DFT results

amorphous Ga-Zn mixed oxide with a molar Ga-to-Zn ratio of 2:1, Ga atom (bonded to 4 O at 1.82 to 1.90 Å), quenched sample no. 8, free of defects | r2SCAN with semicore states (remark: such values missed their lab check; a learned potential made the glass) | ⁷¹Ga quadrupolar coupling constant C_Q 15.9 MHz
amorphous multicomponent oxide with In, Ga and Zn cations in a mole ratio of 2:3:1, Ga atom (bonded to 4 O; 3.19 Å from the defect) at interstitial H (charge -1; as H on metal; nearest metals Ga at 1.9 Å, In at 1.9 Å, Ga at 3.0 Å, Ga at 3.2 Å and Ga at 3.3 Å) | HSE06 on r2SCAN geometries (remark: such values missed their lab check; a learned potential made the glass; usually not the lowest form at this charge) | ⁷¹Ga quadrupolar coupling constant C_Q 13.7 MHz
amorphous multicomponent oxide with In, Ga and Zn cations in a mole ratio of 1:4:1, Ga atom (bonded to 5 O at 1.87 to 2.08 Å), quenched sample no. 4, free of defects | r2SCAN with semicore states (remark: such values missed their lab check; a learned potential made the glass) | ⁷¹Ga quadrupolar coupling constant C_Q -19.1 MHz
amorphous In-Ga mixed oxide with a molar In-to-Ga ratio of 1:5, Ga atom (bonded to 4 O; 3.81 Å from the defect) at interstitial H (charge -1; as a hydroxyl; nearest metals Ga at 2.2 Å, Ga at 2.3 Å, Ga at 2.3 Å, Ga at 2.6 Å and Ga at 2.7 Å) | HSE06 on r2SCAN geometries (remark: such values missed their lab check; a learned potential made the glass; metals trap two of the electrons, and in HSE06 such forms are almost never as stable as charge +1; includes a lasting rearrangement of the glass) | ⁷¹Ga quadrupolar coupling constant C_Q 13.8 MHz
amorphous In-Ga mixed oxide with a molar In-to-Ga ratio of 1:2, Ga atom (bonded to 4 O; to 5 O without the defect; 2.45 Å from the defect) at an O vacancy (charge 0; the missing O was bonded to 3 Ga; nearest metals Ga at 1.5 Å, Ga at 1.5 Å, Ga at 2.4 Å, Ga at 3.0 Å and Ga at 3.0 Å) | DFT (r2SCAN) (remark: such values missed their lab check; a learned potential made the glass) | ⁷¹Ga quadrupolar coupling constant C_Q 23.7 MHz | electric field gradient asymmetry parameter 0.54
amorphous Ga-Zn mixed oxide with a molar Ga-to-Zn ratio of 5:1, Ga atom (bonded to 4 O; 3.14 Å from the defect) at an O vacancy (charge 0; the missing O was bonded to 3 Ga; nearest metals Ga at 1.5 Å, Ga at 1.7 Å, Ga at 2.4 Å, Ga at 3.1 Å and Ga at 3.4 Å) | LAK on r2SCAN geometries (remark: such values missed their lab check; a learned potential made the glass) | ⁷¹Ga quadrupolar coupling constant C_Q 17.4 MHz
amorphous Ga2O3, Ga atom (bonded to 4 O at 1.82 to 1.87 Å) (the lower in coupling of 2 such), defect-free, quenched sample 5 | r2SCAN with semicore states (remark: such values missed their lab check; a learned potential made the glass) | ⁷¹Ga quadrupolar coupling constant C_Q 8.8 MHz
amorphous Ga-Zn oxide (Ga:Zn = 1:1), Ga atom (bonded to 4 O; 3.56 Å from the defect) at an O vacancy holding one H (charge -1; as H on metal; the missing O was bonded to 2 Ga and 1 Zn; nearest metals Ga at 1.7 Å, Ga at 2.0 Å, Zn at 2.2 Å, Ga at 3.6 Å and Ga at 3.6 Å) | DFT (r2SCAN) (remark: such values missed their lab check; a learned potential made the glass; metals trap two of the electrons) | ⁷¹Ga quadrupolar coupling constant C_Q -11.8 MHz | electric field gradient asymmetry parameter 0.22
amorphous InGaZnO4 of low density (4.75 g/cm³), Ga atom (bonded to 4 O; to 5 O without the defect; 2.40 Å from the defect) at an O vacancy (charge +2; the missing O was bonded to 3 In and 1 Ga; nearest metals In at 2.0 Å, In at 2.2 Å, Ga at 2.4 Å, In at 2.8 Å and Zn at 3.6 Å) | LAK on r2SCAN geometries (remark: such values missed their lab check; a learned potential made the glass; includes a lasting rearrangement of the glass) | ⁷¹Ga quadrupolar coupling constant C_Q 9.8 MHz